First-principles data

r2SCAN predicts that AlIn3P3As (space group Pm) has a bulk modulus of 70 GPa. PBEsol gives B5N3Sb2 (space group Imm2) a bulk modulus of 85 GPa.